Crystal, Symmetry, System, Functional, Remark, Result
half-Heusler NiTmSb, -, -, r²SCAN, -, mean onsite force constant of the thulium atoms 152 N/m; mean onsite force constant of the nickel atoms 100 N/m; mean onsite force constant of the antimony atoms 154 N/m
ZnBa3Sb2O9, P-3m1, at 300 K, r²SCAN, -, phononic part of the thermal conductivity for heat flow along the crystallographic a axis 4.1 W/(m K); phonon thermal conductivity along b 4.1 W/(m K); c-axis lattice thermal conductivity 3.5 W/(m K)
LaP3O9, C2221, -, r²SCAN, -, slope of ω(P) for the highest-energy phonon 6.4 cm-1/GPa; −d ln ω_max/d ln V 0.34; minimum mode Grüneisen parameter for frequencies at or above 50 cm-1 -0.2; B_0 68 GPa
ordered Mg0.4Cd0.6Te0.2S0.8, I-4m2, -, r2SCAN+rVV10 and r2SCAN, signs depend on the cell's orientation, piezoelectric charge constant (d15) -9.5 pC/N; piezoelectric charge constant (d31) -6.7 pC/N